With r2SCAN+rVV10 with HSE06 band edges, we obtain for the KCl (100)/CsH (100) heterointerface a barrier height for holes going from the film to the substrate of -2.34 eV and a barrier height for electrons going from the substrate to the film of 1.03 eV.
Calculations on P42/mnm SnO2(100) on P-43m Cu3NbSe4(110) with r2SCAN+rVV10 with HSE06 band edges yield a barrier height for holes going from the film to the substrate of -2.63 eV and a barrier height for electrons going from the substrate to the film of -1.93 eV.
With r2SCAN+rVV10 with HSE06 band edges, we obtain for the Gd3NbO7 (010)/Si (100) heterointerface (remark: 4f levels left out) a barrier height for holes going from the film to the substrate of -2.83 eV and a barrier height for electrons going from the substrate to the film of 0.318 eV.
With r2SCAN+rVV10 with HSE06 band edges, we obtain for the orthorhombic BaTiO3 (010)/GaAs (110) heterointerface a barrier height for holes going from the film to the substrate of -3.47 eV and a barrier height for electrons going from the substrate to the film of -1.26 eV.
Calculations on the LaSeF (10-10)/CaHCl (001) heterointerface with r2SCAN+rVV10 with HSE06 band edges yield a barrier height for holes going from the film to the substrate of 0.890 eV and a barrier height for electrons going from the substrate to the film of -1.58 eV.
With r2SCAN+rVV10 with HSE06 band edges, we obtain for R-3m Ca2Pt3O8(0001) on F-43m SiC(111)A, fit 2 a barrier height for holes going from the film to the substrate of -0.522 eV and a barrier height for electrons going from the substrate to the film of 0.217 eV.
Calculations on the AlAsO4 (0001)/WSe2 (0001) heterointerface with r2SCAN+rVV10 with HSE06 band edges yield a barrier height for holes going from the film to the substrate of -3.75 eV and a barrier height for electrons going from the substrate to the film of 1.07 eV.
As measured, the interface of Si with GaSe has a valence band offset of 0.74 eV (in size, amorphous Si on cleaved GaSe, photoemission) and a conduction band offset of 0.2 eV (in size, amorphous Si on cleaved GaSe, photoemission). Calculations on the GaSe (0001) [P63/mmc]/Si (110) heterointerface, fit 4 with r2SCAN+rVV10 with HSE06 band edges yield a barrier height for holes going from the film to the substrate of -0.223 eV and a barrier height for electrons going from the substrate to the film of 0.455 eV.